First-principles data

Calculations on La2Rh3AuGe4 (space group P-4m2) with DFT (r2SCAN) yield a magnitude of the Au quadrupole coupling constant of 79.1 MHz and a max. NQR freq. (Au) of 39.6 MHz.
With r2SCAN with HSE06 band edges, we obtain for Pb incorporated on the Bi sublattice in bismuth(III) selenite (space group P2₁/c) (Wyckoff position 4e (0.33, 0.13, 0.69), at the chemical potential limit most favorable to the defect) an E_f(q = +1, E_F = E_VBM) of -0.06 eV.
Calculations on Y6Ag16Al7 (space group Fm-3m) with DFT (r2SCAN) yield an interstitial electron count per f.u. of 0.02.
With DFT (r2SCAN), we obtain for Zr₂Ir₂Sn (space group P4/mbm) an EFG tensor eigenvalue V_zz for Ir of 15.4 ×10²¹ V/m² and a quadrupole asymmetry parameter for iridium of 0.99.
Calculations on NaHgAsO4 (space group Cmcm) with DFT (r2SCAN) yield a magnitude of the Hg quadrupole coupling constant of 432 MHz and a max. NQR freq. (Hg) of 222 MHz.
With DFT (r2SCAN), we obtain for Ir-193 Moessbauer spectrometry of Nb₃Ir₂Pt (space group P4/mmm) a quadrupole splitting (QS) at the Ir site of 0.85 mm/s, an EFG tensor eigenvalue V_zz for Ir of 5.48 ×10²¹ V/m² and a quadrupole asymmetry parameter for iridium of 0.00.
Calculations on IrSbAs (space group P2₁/c) with HSE06 with spin–orbit coupling yield an intrinsic thermopower along the third most conductive direction at 600 K of -98 uV/K.
Calculations on Ir-193 Moessbauer spectrometry of Co₃IrSb₁₂ (space group R3̄) with DFT (r2SCAN) yield a quadrupole splitting (QS) at the Ir site of -0.50 mm/s, an EFG tensor eigenvalue V_zz for Ir of -3.26 ×10²¹ V/m² and a quadrupole asymmetry parameter for iridium of 0.00.
With r2SCAN with HSE06 band edges, we obtain for interstitial O in Mg₂ZnO₃ (space group Cmc2₁) (remark: further charges may be stable) a zero-phonon energy for hole capture at a centre of charge -2 of 3.39 eV, a lattice relaxation energy for hole capture by the -2 charge state of 0.75 eV, an average vibrational quantum for hole capture by a center of charge -2 of 61 meV, a lower-bound estimate of the Huang–Rhys parameter S for hole trapping in charge state -2 of 12.3, a classical hole capture barrier (q = -2) of 2.33 eV and a luminescence band maximum for radiative capture of a hole by the defect with charge -2 of 2.64 eV.
With r2SCAN+rVV10 with HSE06 band edges, we obtain for monolayer BiOI on Zn(10-10) (remark: this method failed a lab check: a barrier's change between two contacts, against spectra) an electron barrier height of -0.405 eV.
With HSE06 with spin–orbit coupling, we obtain for electrons in hexagonal ZnIn2S4 (space group P-3m1) a max. power factor/τ (T = 300 K) of 2.0 ×10¹⁰ W/(m K² s), a max. power factor/τ (T = 600 K) of 4.2 ×10¹⁰ W/(m K² s) and a max. power factor/τ (T = 900 K) of 6.2 ×10¹⁰ W/(m K² s).
Calculations on the 193Ir Mössbauer spectrum of Nb3Mo2Ir (space group Cmmm) with DFT (r2SCAN) yield a quadrupole splitting (QS) at the Ir site of 3.71 mm/s, an EFG tensor eigenvalue V_zz for Ir of 24.0 ×10²¹ V/m² and a quadrupole asymmetry parameter for iridium of 0.13.
Calculations on Ba₂AuZn₄Ge₃ (space group P4̄m2) with DFT (r2SCAN) yield an EFG tensor eigenvalue V_zz for Au of 28.1 ×10²¹ V/m² and a quadrupole asymmetry parameter for gold of 0.00.
With r2SCAN+rVV10 with HSE06 band edges, we obtain for BiITe on In2Se3-tet a conduction-band offset (top layer minus the bottom layer) of -0.759 eV.
Calculations on the Si₃N₄(101̄0) [P6₃/m]/Bi₂Te₂Se(0001) [R3̄m] heterojunction with r2SCAN+rVV10 with HSE06 band edges (remark: this method missed its lab check) yield a conduction-band offset (film minus the substrate) of 4.34 eV.
Calculations on ordered Hf₂.₅Ti₀.₅Fe₂ (space group P4/mmm) with DFT (r2SCAN) yield a Drude plasma energy ħΩ_p of 2.82 eV, an rms band velocity at the Fermi level of 3.63 ×10⁵ m/s, a ρλ of 24.8 ×10⁻¹⁶ Ω m², a lowest plasma frequency ω_p of 1.45 eV, a plasma frequency along the direction where it is highest of 3.30 eV and a best-axis ρλ of 18.4 ×10⁻¹⁶ Ω m².
Calculations on Au-197 Moessbauer spectrometry of MnCuAu₂ (space group Fm3̄m) with DFT (r2SCAN) yield a quadrupole splitting (QS) at the Au site of -0.03 mm/s, an EFG tensor eigenvalue V_zz for Au of -0.30 ×10²¹ V/m² and a quadrupole asymmetry parameter for gold of 0.00.
Calculations on CuIn3P2Te2 (space group P-4m2) with r2SCAN+rVV10 yield a 298 K rms displacement ⟨u_c²⟩^(1/2) of copper atoms of 0.141 Å, a Cu RMS displacement ⊥ c at 298 K of 0.132 Å, a 298 K rms displacement ⟨u_c²⟩^(1/2) of indium atoms of 0.112 Å, an In RMS displacement ⊥ c at 298 K of 0.110 Å, a 298 K rms displacement ⟨u_c²⟩^(1/2) of phosphorus atoms of 0.109 Å and a P RMS displacement ⊥ c at 298 K of 0.102 Å.
With r2SCAN with HSE06 band edges, we obtain for a Mg-on-Ge antisite defect in Mg₆GeO₈ (space group Fm3̄m) (in the growth limit that most favours this defect) (remark: further charges may be stable) a formation energy with the Fermi level at midgap of 1.82 eV.
With DFT (r2SCAN), we obtain for vuagnatite (CaAlSiO₄(OH)) (remark: signs depend on the cell's orientation) a SHG coefficient d14 of 0.06 pm/V.
With r2SCAN with spin–orbit coupling, we obtain for V₁₂FeGe₃ (space group Pmmm) an orbital moment μ_L of Fe for b-axis magnetisation of 0.031 Bohr magnetons and a Fe orbital magnetic moment (spin quantization axis along a) of 0.032 Bohr magnetons.
With hybrid DFT (HSE06), we obtain for Rb₄NaCe₃Se₈ (space group R3̄m) a maximum absolute site-projected moment within Ce spheres of 1.00 Bohr magnetons.
Calculations on holes in Ba5Bi2O10 (space group Cc) with r2SCAN with spin–orbit coupling (remark: The holes are so heavy that they may hop rather than move in bands, which the calculation assumes) yield a thermoelectric power at 900 K and a carrier density of 1e+18 cm⁻³ of 868 uV/K, a thermoelectric power at 900 K and a carrier density of 1e+19 cm⁻³ of 671 uV/K, a thermoelectric power at 900 K and a carrier density of 1e+20 cm⁻³ of 473 uV/K and a thermoelectric power at 900 K and a carrier density of 1e+21 cm⁻³ of 275 uV/K.
With r2SCAN+rVV10 with HSE06 band edges, we obtain for the SiC(111)B [F4̄3m]/K₃Bi(0001) [P6₃/mmc] heterojunction (remark: this method missed its lab check) a valence-band offset (film minus the substrate) of -0.38 eV.